Relaxed structures from a DFT study of C on Se's site in MgZnSe2 (P-4m2)

They can include metastable forms and reference structures, such as a clean host or a free molecule. Learned potentials proposed many of the starting structures, and made any amorphous part.

A periodic cell (CMg12Se23Zn12, charge -2), relaxed in r2SCAN+rVV10 with forces of up to 0.11 eV/Å left:
48
Lattice="-4.0806 -8.1612 -5.8158 4.0806 -8.1612 5.8158 -8.1612 4.0806 5.8158" pbc="T T T"
Zn -5.652 -6.114 -3.27
Zn -2.53 -6.136 -3.249
Zn -2.06 -10.198 -2.862
Se -6.106 -8.111 -1.57
Se -2.048 -8.108 -1.57
Se -6.116 -4.134 -1.568
Se -2.054 -4.136 -1.572
Se -1.977 -12.24 -1.474
Mg -4.046 -12.273 0.018
Mg -8.121 -8.157 -0.028
Mg -4.076 -8.185 -0.044
Mg -0.035 -8.186 -0.026
Mg -8.142 -4.05 -0.029
Mg -4.083 -4.061 -0.05
Mg -0.041 -4.054 -0.029
Mg 0.003 -16.004 0.265
Mg 0.003 -12.558 0.271
C -0.004 -14.283 1.415
Se -4.073 -10.202 1.534
Se 0.017 -10.224 1.503
Se -8.17 -6.117 1.515
Se -4.087 -6.123 1.507
Se 0.016 -6.121 1.508
Se -8.236 -2.054 1.55
Se -4.078 -2.04 1.525
Se 0.012 -2.014 1.499
Zn -1.999 -10.236 2.927
Zn -6.133 -6.155 2.919
Zn -2.036 -6.124 2.892
Zn -6.167 -2.037 2.864
Zn -2.005 -2.007 2.919
Zn -6.104 -10.21 2.962
Zn 2.019 -10.202 2.967
Zn 2.042 -6.118 2.963
Se -6.176 -12.246 4.345
Se -6.173 -8.164 4.345
Se -2.037 -8.158 4.299
Se 2.096 -8.154 4.347
Se -6.116 -4.083 4.289
Se -2.028 -4.081 4.298
Se -6.121 -0.004 4.294
Mg -4.096 -8.196 5.832
Mg 0.023 -8.121 5.834
Mg -4.076 -4.084 5.831
Se -4.08 -6.128 7.353
Se 0.067 -6.114 7.391
Se -4.073 -2.03 7.35
Zn -2.004 -6.093 8.728

A periodic cell (CMg12Se23Zn12, atomic moments summing to 1.1 μB), relaxed in r2SCAN+rVV10 with forces of up to 0.18 eV/Å left:
48
Lattice="-4.0806 -8.1612 -5.8158 4.0806 -8.1612 5.8158 -8.1612 4.0806 5.8158" pbc="T T T"
Mg -4.06 -7.954 -5.577
Zn -5.892 -6.12 -3.235
Zn -2.26 -6.136 -3.22
Zn -2.018 -10.24 -2.875
Se -6.092 -8.095 -1.636
Se -2.067 -8.117 -1.616
Se -6.087 -4.153 -1.636
Se -2.07 -4.147 -1.61
Se -1.979 -12.271 -1.433
Mg -8.121 -8.149 -0.053
Mg -4.09 -8.16 -0.049
Mg -0.036 -8.169 -0.034
Mg -8.108 -4.118 -0.049
Mg -4.092 -4.108 -0.039
Mg 0.005 -12.448 0.245
Se -4.088 -10.18 1.525
Se 0.028 -10.226 1.542
Se -8.15 -6.143 1.525
Se -4.108 -6.142 1.529
Se 0.011 -6.117 1.522
Se -8.183 -2.07 1.482
Se -4.099 -2.059 1.496
Se 0.013 -2.016 1.53
C 0.007 -14.284 1.688
Zn -6.115 -10.196 2.934
Zn -2.031 -10.205 2.908
Zn -2.049 -6.11 2.887
Zn -6.149 -2.056 2.889
Zn -2.051 -2.029 2.894
Zn 2.07 -10.17 2.97
Zn -6.141 -6.158 2.953
Se -2.042 -8.153 4.276
Se -6.127 -4.089 4.296
Se -2.046 -4.068 4.277
Se -6.118 -0.011 4.28
Se -6.166 -12.201 4.376
Se -6.179 -8.197 4.385
Se 2.111 -8.114 4.381
Mg -4.07 -8.152 5.826
Mg -0.008 -8.145 5.816
Mg -4.081 -4.069 5.824
Mg -0.014 -4.072 5.816
Mg -8.189 0.006 5.772
Se 0.006 -6.104 7.348
Se -4.064 -2.015 7.333
Se -4.061 -6.1 7.368
Zn -6.103 -2.029 8.739
Zn -2.03 -6.087 8.777

A periodic cell (CMg12Se23Zn12, charge +2, atomic moments summing to 1.1 μB), relaxed in r2SCAN+rVV10 with forces of up to 0.25 eV/Å left:
48
Lattice="-4.0806 -8.1612 -5.8158 4.0806 -8.1612 5.8158 -8.1612 4.0806 5.8158" pbc="T T T"
Zn -6.157 -6.056 -3.289
Se -6.081 -7.998 -1.676
Se -6.062 -4.141 -1.702
Se -2.008 -4.122 -1.491
Se -1.983 -8.157 -1.446
Se -1.868 -13.094 -0.764
Mg -8.082 -4.134 -0.133
Mg -0.19 -16.028 0.033
Mg -4.149 -8.102 -0.021
Mg -4.122 -4.114 -0.023
Mg 0.044 -3.977 0.084
C -1.09 -14.008 0.671
Se -8.049 -2.072 1.434
Se -4.094 -10.148 1.508
Se -8.055 -6.122 1.502
Se -4.073 -6.108 1.542
Se -4.023 -2.064 1.496
Se 0.007 -1.836 1.51
Se 0.007 -10.186 1.562
Se 0.05 -6.053 1.583
Zn -10.111 -5.572 2.512
Zn -6.108 -10.211 2.931
Zn -2.062 -10.184 2.897
Zn -2.033 -6.102 2.904
Zn -6.018 -2.021 2.885
Zn -2.031 -1.96 2.937
Zn -6.055 -6.079 2.988
Zn -9.541 -2.051 3.265
Se -2.044 -8.149 4.239
Se 1.97 -8.37 4.293
Se -6.081 -8.166 4.313
Se -6.078 -4.031 4.305
Se -1.977 -4.03 4.251
Se -6.147 -0.023 4.328
Se -6.214 -12.162 4.414
Mg -4.04 0.015 5.733
Mg -0.077 -8.178 5.815
Mg -4.015 -8.111 5.802
Mg -4.019 -4.048 5.804
Mg -8.05 -4.054 5.89
Mg -0.176 -4.112 6.004
Mg -7.829 -8.179 6.086
Se -4.09 -6.094 7.339
Se -4.055 -2 7.347
Se -0.258 -6.186 7.411
Zn -6.07 -2.396 8.634
Zn -6.092 -6.226 8.689
Zn -2.196 -6.09 8.892

A periodic cell (CMg12Se23Zn12, charge +4), relaxed in r2SCAN+rVV10 with forces of up to 0.13 eV/Å left:
48
Lattice="-4.0806 -8.1612 -5.8158 4.0806 -8.1612 5.8158 -8.1612 4.0806 5.8158" pbc="T T T"
Zn -6.245 -5.819 -2.872
Se -3.182 -7.554 -2.311
C -4.996 -7.221 -2.326
Se -2.053 -12.281 -1.549
Se -2.055 -3.853 -1.463
Se -5.968 -8.542 -1.365
Se -6.136 -3.98 -1.4
Mg -4.071 -12.228 0.004
Mg -8.213 -8.029 -0.041
Mg -8.229 -4.006 0.037
Mg -4.088 -4.062 0.06
Mg -3.944 -8.227 0.234
Se 0.013 -2.084 1.432
Se -3.988 -6.109 1.526
Se -0.002 -6.075 1.512
Se -8.084 -6.045 1.543
Se -8.073 -1.967 1.532
Se -3.976 -10.277 1.587
Se -0.028 -10.329 1.578
Se -4.035 -2.014 1.55
Zn -10.161 -6.602 2.525
Zn -2.003 -2.373 2.743
Zn -6.114 -10.159 2.793
Zn -1.994 -6.187 2.947
Zn -5.992 -6.142 2.907
Zn -9.886 -1.574 2.931
Zn -2.045 -10.144 3.03
Zn -6.032 -1.976 2.952
Se -6.06 -12.151 4.219
Se -5.969 -8.185 4.232
Se 2.007 -8.072 4.191
Se -6.147 -4.074 4.235
Se -6.089 0.103 4.214
Se -1.954 -8.143 4.347
Se -1.992 -4.165 4.296
Mg -8.07 -7.707 5.387
Mg -4.061 -4.02 5.729
Mg -8.102 -0.066 5.717
Mg 0.081 -8.156 5.84
Mg -3.991 -8.07 5.833
Mg -7.665 -4.122 6.203
Se -4.035 -1.951 7.223
Se 0.07 -6.099 7.332
Se -4.054 -6.015 7.307
Zn -6.067 -6.024 8.645
Zn -6.045 -2.005 8.6
Zn -2.007 -6.022 8.654
Mg -4.07 -4.481 11.208

A periodic cell (CMg12Se23Zn12, charge -1, atomic moments summing to 0.5 μB), relaxed in r2SCAN+rVV10 with forces of up to 0.11 eV/Å left:
48
Lattice="-4.0806 -8.1612 -5.8158 4.0806 -8.1612 5.8158 -8.1612 4.0806 5.8158" pbc="T T T"
Zn -5.708 -6.107 -3.132
Zn -2.448 -6.128 -3.135
Zn -2.056 -10.197 -2.883
Se -6.103 -8.11 -1.577
Se -2.053 -8.121 -1.561
Se -6.112 -4.129 -1.561
Se -2.057 -4.128 -1.564
Se -1.995 -12.256 -1.492
Mg -8.133 -8.15 -0.034
Mg -4.082 -8.177 -0.028
Mg -0.027 -8.221 -0.014
Mg -8.147 -4.062 -0.015
Mg -4.085 -4.069 -0.021
Mg -0.028 -4.025 -0.02
Mg 0.008 -15.947 0.165
Mg -0.003 -12.618 0.172
Se 0.025 -10.318 1.491
Se -4.064 -10.207 1.522
Se -8.17 -6.124 1.521
Se -4.101 -6.129 1.523
Se 0.002 -6.122 1.488
Se -4.097 -2.035 1.524
Se 0.008 -1.926 1.484
C 0.001 -14.286 1.567
Se -8.247 -2.054 1.552
Zn -6.095 -10.204 2.931
Zn -1.998 -10.234 2.91
Zn 2.046 -10.205 2.942
Zn -6.144 -6.152 2.934
Zn -2.04 -6.124 2.888
Zn 2.032 -6.12 2.916
Zn -6.18 -2.041 2.881
Zn -2.02 -2.007 2.896
Se -6.162 -12.225 4.336
Se -6.164 -8.185 4.348
Se -2.029 -8.167 4.284
Se 2.086 -8.142 4.33
Se -6.123 -4.086 4.295
Se -2.025 -4.072 4.276
Se -6.125 0.004 4.292
Mg -4.077 -8.196 5.829
Mg 0.013 -8.12 5.834
Mg -4.07 -4.078 5.816
Mg 0.016 -4.114 5.825
Se -4.063 -6.123 7.342
Se -4.066 -2.027 7.335
Se 0.079 -6.109 7.393
Zn -2.001 -6.096 8.727

A periodic cell (CMg12Se23Zn12, charge +1, atomic moments summing to 0.5 μB), relaxed in r2SCAN+rVV10 with forces of up to 0.34 eV/Å left:
48
Lattice="-4.0806 -8.1612 -5.8158 4.0806 -8.1612 5.8158 -8.1612 4.0806 5.8158" pbc="T T T"
Se -6.094 -7.957 -1.675
Se -6.088 -4.128 -1.667
Se -2.015 -4.114 -1.475
Se -1.978 -8.16 -1.431
Se -1.939 -13.084 -0.751
Mg -8.096 -4.134 -0.124
Mg -0.134 -15.933 0
Mg -4.168 -8.105 -0.033
Mg -4.138 -4.096 -0.019
Mg 0.033 -3.983 0.116
C -1.024 -14.066 0.681
Se -8.063 -2.069 1.446
Se -0.016 -10.279 1.508
Se -4.082 -10.157 1.485
Se -8.071 -6.127 1.512
Se -4.066 -6.103 1.538
Se -4.025 -2.043 1.501
Se 0.003 -1.809 1.495
Se 0.082 -6.065 1.604
Zn -2.051 -14.122 2.411
Zn -10.133 -5.603 2.54
Zn -6.093 -10.221 2.895
Zn -2.059 -10.196 2.893
Zn -2.012 -6.083 2.905
Zn -6.019 -2.022 2.89
Zn -6.055 -6.086 2.982
Zn -2.023 -1.919 2.954
Zn -9.559 -2.044 3.28
Se -2.009 -8.147 4.231
Se 1.998 -8.384 4.285
Se -6.051 -8.177 4.286
Se -6.086 -4.039 4.311
Se -1.994 -4.011 4.253
Se -6.162 -0.034 4.346
Se -6.188 -12.182 4.376
Mg -4.028 0.005 5.732
Mg -3.993 -8.121 5.783
Mg -0.029 -8.129 5.825
Mg -4.024 -4.056 5.82
Mg -8.044 -4.081 5.929
Mg -7.828 -8.332 6.04
Mg -0.148 -4.147 5.984
Se -4.135 -6.12 7.328
Se -4.061 -2.008 7.347
Se -0.311 -6.18 7.437
Zn -6.149 -6.221 8.671
Zn -6.034 -2.266 8.783
Zn -2.235 -6.11 8.878

A periodic cell (CMg12Se23Zn12, charge +3, atomic moments summing to 0.5 μB), relaxed in r2SCAN+rVV10 with forces of up to 0.12 eV/Å left:
48
Lattice="-4.0806 -8.1612 -5.8158 4.0806 -8.1612 5.8158 -8.1612 4.0806 5.8158" pbc="T T T"
Zn -6.011 -5.92 -2.87
C -4.8 -7.378 -2.424
Se -2.925 -7.837 -2.189
Se -2.142 -12.111 -1.643
Se -2.074 -3.946 -1.57
Se -6.102 -4.022 -1.452
Se -5.925 -8.601 -1.405
Mg -4.061 -12.25 0.032
Mg -8.131 -8.009 -0.021
Mg -4.065 -4.091 0.02
Mg -8.165 -4.017 0.023
Mg -3.976 -8.208 0.224
Se -0.141 -2.123 1.323
Se -4.052 -6.102 1.546
Se -0.053 -6.047 1.496
Se -4.042 -2.05 1.508
Se -8.038 -1.958 1.502
Se -4 -10.268 1.603
Se -0.026 -10.308 1.553
Se -8.168 -6.021 1.574
Zn -10.367 -6.157 2.603
Zn -6.12 -10.158 2.831
Zn -2.054 -2.356 2.814
Zn -6.073 -6.096 2.913
Zn -6.011 -1.973 2.918
Zn -2.046 -10.171 3.015
Zn -2.043 -6.199 2.954
Zn -9.814 -1.797 3.005
Se 1.969 -8.028 4.148
Se -6.031 0.081 4.23
Se -6.072 -12.149 4.271
Se -6.014 -8.156 4.252
Se -1.971 -8.168 4.348
Se -2.007 -4.208 4.328
Se -6.154 -4.04 4.268
Mg -8.159 -7.668 5.337
Mg -8.115 -0.07 5.646
Mg -4.015 -8.044 5.835
Mg -4.063 -4.014 5.772
Mg 0.076 -8.143 5.857
Mg -7.741 -4.087 6.179
Se -4.004 -6.013 7.348
Se -4.046 -1.934 7.253
Se 0.18 -6.112 7.388
Zn -6.056 -6.029 8.642
Zn -6.089 -1.896 8.594
Zn -1.926 -6.025 8.693
Mg -4.134 -4.409 11.24

A periodic cell (CMg12Se23Zn12, charge +4), relaxed in r2SCAN+rVV10 with forces of up to 0.14 eV/Å left:
48
Lattice="-4.0806 -8.1612 -5.8158 4.0806 -8.1612 5.8158 -8.1612 4.0806 5.8158" pbc="T T T"
Zn -2.1 -10.149 -2.846
Zn -6.692 -6.091 -2.526
Zn -1.883 -6.133 -2.232
Se -2.064 -12.247 -1.572
Se -6.166 -8.145 -1.484
Se -6.102 -4.06 -1.426
Se -2.088 -8.246 -1.298
Se -2.035 -3.987 -1.341
Mg -8.255 -4.176 -0.114
Mg -0.201 -12.269 0.052
Mg -4.207 -8.158 0.116
Mg -8.179 -8.139 0.08
Mg -0.058 -8.191 0.239
Mg -4.083 -4.186 0.157
Mg 0.031 -3.915 0.182
Se -9.317 -1.975 1.214
Se 0.028 -1.733 1.546
Se 0.037 -10.339 1.619
Se -4.05 -10.227 1.561
Se -8.227 -6.051 1.582
Se -0.022 -6.047 1.567
Se -4.076 -2.072 1.561
Se -4.088 -6.199 1.711
Zn -6.167 -10.65 2.578
Zn -6.162 -5.615 2.648
Zn -2.028 -10.224 2.937
Zn 1.998 -6.157 2.915
Zn -2.002 -2.001 2.893
Zn -1.966 -6.079 3.023
Zn -5.599 -2.026 3.36
Se -6.11 -12.474 4.124
Se -1.909 -8.198 4.281
Se 2.127 -8.143 4.312
Se -2.057 -4.015 4.297
Se -6.139 -8.669 4.415
Se -6.234 -4.059 4.422
Se -6.161 0.022 4.356
Mg -8.016 -11.999 5.699
Mg -3.915 -8.149 5.715
Mg 0.104 -8.225 5.825
Mg -4.076 -4.158 5.817
Mg -0.01 -4.048 5.771
C -6.681 -9.701 5.885
Se -4.138 -6.234 7.295
Se 0.006 -6.131 7.254
Se -4.157 -2.087 7.3
Zn -2.063 -6.316 8.561
Zn -6.075 -6.116 8.78

A periodic cell (CMg12Se23Zn12, charge +4), relaxed in HSE06 with forces of up to 0.38 eV/Å left:
48
Lattice="-4.0806 -8.1612 -5.8158 4.0806 -8.1612 5.8158 -8.1612 4.0806 5.8158" pbc="T T T"
Zn -6.248 -5.81 -2.875
Se -3.201 -7.572 -2.304
C -4.998 -7.226 -2.324
Se -2.055 -12.282 -1.545
Se -2.058 -3.85 -1.458
Se -5.95 -8.546 -1.363
Se -6.133 -3.972 -1.391
Mg -4.07 -12.229 0.004
Mg -8.21 -8.023 -0.042
Mg -8.227 -4.011 0.037
Mg -4.086 -4.065 0.063
Mg -3.948 -8.23 0.246
Se 0.013 -2.077 1.432
Se -3.99 -6.109 1.525
Se 0.003 -6.077 1.501
Se -8.078 -6.047 1.537
Se -8.077 -1.965 1.52
Se -4.043 -2.019 1.539
Se -3.982 -10.282 1.581
Se -0.016 -10.326 1.572
Zn -10.159 -6.592 2.53
Zn -2.008 -2.386 2.738
Zn -6.117 -10.159 2.797
Zn -1.992 -6.179 2.948
Zn -5.993 -6.139 2.913
Zn -9.892 -1.577 2.929
Zn -2.041 -10.147 3.022
Zn -6.039 -1.977 2.951
Se -6.051 -12.158 4.22
Se -5.969 -8.184 4.243
Se 1.999 -8.064 4.204
Se -6.146 -4.072 4.238
Se -6.091 0.097 4.23
Se -1.954 -8.144 4.345
Se -1.995 -4.163 4.318
Mg -8.072 -7.697 5.381
Mg -4.072 -4.024 5.733
Mg -8.104 -0.055 5.721
Mg 0.074 -8.156 5.841
Mg -3.987 -8.066 5.828
Mg -7.654 -4.124 6.198
Se -4.029 -1.947 7.205
Se 0.068 -6.097 7.322
Se -4.05 -6.019 7.296
Zn -6.038 -2.004 8.597
Zn -6.059 -6.015 8.65
Zn -2.008 -6.032 8.654
Mg -4.067 -4.488 11.201

A periodic cell (CMg12Se23Zn12, charge +3, net moment 1 μB), relaxed in HSE06 with forces of up to 0.23 eV/Å left:
48
Lattice="-4.0806 -8.1612 -5.8158 4.0806 -8.1612 5.8158 -8.1612 4.0806 5.8158" pbc="T T T"
Zn -6.019 -5.919 -2.875
C -4.802 -7.384 -2.436
Se -2.942 -7.85 -2.177
Se -2.139 -12.12 -1.638
Se -2.071 -3.941 -1.563
Se -5.912 -8.6 -1.405
Se -6.1 -4.017 -1.439
Mg -4.061 -12.25 0.028
Mg -8.124 -8.004 -0.025
Mg -4.059 -4.097 0.025
Mg -8.169 -4.023 0.021
Mg -3.983 -8.208 0.233
Se -0.13 -2.114 1.332
Se -4.052 -6.103 1.55
Se -0.052 -6.045 1.485
Se -4.05 -2.052 1.5
Se -8.046 -1.962 1.491
Se -4.004 -10.272 1.591
Se -0.021 -10.305 1.554
Se -8.167 -6.023 1.563
Zn -10.354 -6.156 2.614
Zn -6.12 -10.158 2.832
Zn -2.057 -2.355 2.814
Zn -6.077 -6.102 2.91
Zn -6.019 -1.97 2.92
Zn -2.049 -10.17 3.016
Zn -2.04 -6.191 2.955
Zn -9.823 -1.803 3.009
Se 1.965 -8.025 4.156
Se -6.03 0.082 4.245
Se -6.07 -12.155 4.27
Se -6.015 -8.156 4.263
Se -2.012 -4.202 4.343
Se -6.151 -4.045 4.265
Se -1.969 -8.162 4.352
Mg -8.159 -7.653 5.334
Mg -8.114 -0.057 5.652
Mg -4.012 -8.043 5.834
Mg -4.074 -4.013 5.774
Mg 0.073 -8.142 5.856
Mg -7.725 -4.088 6.181
Se -4.04 -1.929 7.241
Se -4.002 -6.014 7.333
Se 0.174 -6.107 7.376
Zn -6.049 -6.025 8.643
Zn -6.09 -1.901 8.585
Zn -1.931 -6.034 8.689
Mg -4.132 -4.42 11.232

A periodic cell (CMg12Se23Zn12, charge +2, net moment 2 μB), relaxed in HSE06 with forces of up to 0.21 eV/Å left:
48
Lattice="-4.0806 -8.1612 -5.8158 4.0806 -8.1612 5.8158 -8.1612 4.0806 5.8158" pbc="T T T"
Zn -6.162 -6.057 -3.271
Se -6.082 -8 -1.67
Se -6.061 -4.143 -1.683
Se -2.008 -4.114 -1.483
Se -1.985 -8.164 -1.432
Se -1.869 -13.102 -0.757
Mg -8.085 -4.131 -0.131
Mg -0.184 -16.044 0.025
Mg -4.154 -8.102 -0.022
Mg -4.118 -4.118 -0.021
Mg 0.044 -3.973 0.077
C -1.085 -14.013 0.666
Se -8.048 -2.075 1.434
Se -4.096 -10.15 1.494
Se -8.06 -6.127 1.483
Se -4.069 -6.111 1.537
Se -4.025 -2.066 1.486
Se 0.001 -1.841 1.501
Se 0.006 -10.182 1.565
Se 0.047 -6.047 1.567
Zn -10.115 -5.579 2.512
Zn -6.099 -10.208 2.934
Zn -2.072 -10.191 2.9
Zn -2.029 -6.098 2.91
Zn -6.016 -2.021 2.888
Zn -2.034 -1.96 2.938
Zn -6.061 -6.076 2.977
Zn -9.543 -2.051 3.272
Se -2.046 -8.154 4.245
Se 1.964 -8.355 4.307
Se -6.074 -8.158 4.318
Se -6.079 -4.035 4.311
Se -1.979 -4.026 4.263
Se -6.145 -0.018 4.332
Se -6.211 -12.165 4.418
Mg -4.037 0.012 5.727
Mg -0.082 -8.176 5.821
Mg -4.014 -8.115 5.809
Mg -4.021 -4.044 5.808
Mg -8.048 -4.054 5.892
Mg -0.177 -4.118 6.008
Mg -7.835 -8.162 6.069
Se -4.092 -6.094 7.326
Se -4.041 -1.994 7.342
Se -0.247 -6.187 7.402
Zn -6.067 -2.398 8.618
Zn -6.088 -6.216 8.694
Zn -2.195 -6.089 8.884

A periodic cell (CMg12Se23Zn12, charge +1, net moment 1 μB), relaxed in HSE06:
48
Lattice="-4.0806 -8.1612 -5.8158 4.0806 -8.1612 5.8158 -8.1612 4.0806 5.8158" pbc="T T T"
Se -6.1 -7.955 -1.677
Se -6.086 -4.126 -1.651
Se -2.012 -4.107 -1.468
Se -1.977 -8.165 -1.41
Se -1.942 -13.097 -0.744
Mg -8.1 -4.137 -0.122
Mg -0.126 -15.933 -0.001
Mg -4.178 -8.104 -0.035
Mg -4.133 -4.099 -0.018
Mg 0.031 -3.978 0.113
C -1.018 -14.069 0.687
Se -8.063 -2.075 1.446
Se -0.005 -10.285 1.504
Se -4.085 -10.157 1.473
Se -8.075 -6.136 1.496
Se -4.061 -6.106 1.531
Se -4.029 -2.047 1.493
Se -0.002 -1.808 1.481
Se 0.076 -6.061 1.59
Zn -2.052 -14.115 2.422
Zn -10.136 -5.593 2.535
Zn -6.087 -10.219 2.9
Zn -2.059 -10.203 2.888
Zn -2.012 -6.083 2.911
Zn -6.019 -2.018 2.898
Zn -6.058 -6.085 2.971
Zn -2.026 -1.919 2.951
Zn -9.568 -2.048 3.283
Se -2.011 -8.156 4.237
Se 1.997 -8.369 4.301
Se -6.049 -8.17 4.292
Se -6.088 -4.044 4.314
Se -1.997 -4.008 4.262
Se -6.187 -12.184 4.38
Se -6.164 -0.025 4.355
Mg -4.026 0 5.724
Mg -3.995 -8.124 5.789
Mg -0.032 -8.133 5.826
Mg -4.027 -4.052 5.822
Mg -8.038 -4.085 5.935
Mg -7.831 -8.33 6.024
Mg -0.149 -4.151 5.984
Se -4.131 -6.117 7.32
Se -4.053 -2.003 7.344
Se -0.299 -6.185 7.427
Zn -6.141 -6.211 8.679
Zn -6.039 -2.266 8.772
Zn -2.228 -6.108 8.871

A periodic cell (CMg12Se23Zn12, net moment 2 μB), relaxed in HSE06:
48
Lattice="-4.0806 -8.1612 -5.8158 4.0806 -8.1612 5.8158 -8.1612 4.0806 5.8158" pbc="T T T"
Mg -4.058 -7.992 -5.606
Zn -5.919 -6.115 -3.211
Zn -2.013 -10.226 -2.869
Se -6.095 -8.101 -1.633
Se -2.062 -8.116 -1.598
Se -6.091 -4.145 -1.625
Se -2.06 -4.147 -1.601
Se -1.984 -12.265 -1.431
Mg -8.117 -8.151 -0.054
Mg -4.092 -8.159 -0.051
Mg -0.035 -8.169 -0.03
Mg -8.106 -4.113 -0.048
Mg -4.087 -4.107 -0.044
Mg 0.002 -12.409 0.22
Se -4.094 -10.179 1.517
Se 0.022 -10.22 1.541
Se -8.153 -6.14 1.515
Se -4.111 -6.14 1.518
Se 0.015 -6.12 1.519
Se -8.173 -2.069 1.48
Se -4.095 -2.061 1.49
Se 0.019 -2.022 1.525
C 0.012 -14.285 1.688
Zn -10.388 -2.058 2.619
Zn -6.119 -10.189 2.937
Zn -2.041 -10.203 2.91
Zn -6.144 -6.155 2.944
Zn -2.05 -6.12 2.882
Zn -6.142 -2.054 2.893
Zn -2.05 -2.036 2.892
Zn 2.07 -10.178 2.97
Se -2.042 -8.155 4.285
Se -6.129 -4.089 4.301
Se -2.049 -4.077 4.279
Se -6.116 -0.007 4.287
Se -6.161 -12.204 4.374
Se -6.177 -8.191 4.392
Se 2.107 -8.121 4.386
Mg -4.069 -8.155 5.829
Mg -0.01 -8.147 5.822
Mg -4.083 -4.069 5.824
Mg -0.018 -4.07 5.814
Mg -8.185 0.002 5.775
Se 0.001 -6.102 7.34
Se -4.066 -2.014 7.33
Se -4.067 -6.103 7.357
Zn -6.103 -2.029 8.745
Zn -2.038 -6.091 8.77

A periodic cell (CMg12Se23Zn12, charge -1, net moment 1 μB), relaxed in HSE06 with forces of up to 0.11 eV/Å left:
48
Lattice="-4.0806 -8.1612 -5.8158 4.0806 -8.1612 5.8158 -8.1612 4.0806 5.8158" pbc="T T T"
Zn -5.719 -6.108 -3.123
Zn -2.437 -6.128 -3.126
Zn -2.056 -10.199 -2.884
Se -6.1 -8.114 -1.568
Se -2.054 -8.128 -1.555
Se -6.107 -4.125 -1.555
Se -2.058 -4.121 -1.556
Se -2 -12.261 -1.49
Mg -4.082 -8.176 -0.024
Mg -0.027 -8.223 -0.012
Mg -8.133 -8.148 -0.035
Mg -8.144 -4.068 -0.017
Mg -4.085 -4.07 -0.016
Mg -0.028 -4.022 -0.016
Mg 0.007 -15.94 0.157
Mg -0.002 -12.624 0.162
Se 0.024 -10.328 1.483
Se -4.064 -10.205 1.521
Se -8.169 -6.125 1.518
Se -4.1 -6.13 1.525
Se 0 -6.122 1.487
Se -8.238 -2.055 1.539
Se -4.099 -2.036 1.526
Se 0.007 -1.915 1.478
C 0.001 -14.284 1.573
Zn -6.097 -10.203 2.924
Zn -1.996 -10.235 2.91
Zn 2.045 -10.205 2.939
Zn -6.146 -6.153 2.935
Zn -2.04 -6.125 2.89
Zn 2.032 -6.12 2.909
Zn -6.181 -2.041 2.886
Zn -2.019 -2.005 2.897
Se -6.158 -12.218 4.337
Se -6.157 -8.189 4.347
Se -2.027 -8.168 4.286
Se 2.079 -8.14 4.329
Se -6.124 -4.088 4.3
Se -2.024 -4.072 4.277
Se -6.127 0.004 4.296
Mg -4.075 -8.191 5.828
Mg 0.011 -8.125 5.835
Mg -4.068 -4.079 5.813
Mg 0.015 -4.11 5.825
Se -4.06 -6.12 7.34
Se -4.067 -2.027 7.325
Se 0.07 -6.11 7.382
Zn -2.001 -6.094 8.732

A periodic cell (CMg12Se23Zn12, charge -2), relaxed in HSE06:
48
Lattice="-4.0806 -8.1612 -5.8158 4.0806 -8.1612 5.8158 -8.1612 4.0806 5.8158" pbc="T T T"
Zn -5.651 -6.113 -3.264
Zn -2.524 -6.133 -3.249
Zn -2.061 -10.199 -2.868
Se -6.107 -8.119 -1.559
Se -2.048 -8.119 -1.56
Se -6.116 -4.126 -1.557
Se -2.051 -4.128 -1.562
Se -1.988 -12.239 -1.478
Mg -4.048 -12.27 0.019
Mg -8.124 -8.155 -0.028
Mg -4.077 -8.183 -0.04
Mg -0.033 -8.186 -0.023
Mg -8.144 -4.057 -0.029
Mg -4.082 -4.065 -0.046
Mg -0.037 -4.053 -0.026
Mg 0.004 -15.994 0.261
Mg 0.004 -12.567 0.264
C -0.002 -14.281 1.418
Se -4.076 -10.2 1.535
Se 0.016 -10.228 1.499
Se -8.167 -6.119 1.513
Se -4.087 -6.124 1.511
Se 0.014 -6.12 1.51
Se -8.22 -2.054 1.536
Se -4.081 -2.042 1.523
Se 0.008 -2.011 1.497
Zn -1.998 -10.236 2.926
Zn -6.134 -6.154 2.92
Zn -2.037 -6.125 2.895
Zn -6.167 -2.037 2.868
Zn -2.006 -2.007 2.919
Zn -6.109 -10.208 2.961
Zn 2.021 -10.203 2.96
Zn 2.043 -6.118 2.961
Se -6.169 -12.244 4.341
Se -6.164 -8.162 4.341
Se -2.036 -8.159 4.303
Se 2.088 -8.157 4.342
Se -6.115 -4.082 4.293
Se -2.028 -4.082 4.301
Se -6.121 -0.005 4.297
Mg -4.096 -8.192 5.83
Mg 0.023 -8.125 5.833
Mg -4.076 -4.084 5.83
Se -4.075 -6.126 7.347
Se -4.074 -2.031 7.342
Se 0.053 -6.116 7.379
Zn -2.004 -6.093 8.731
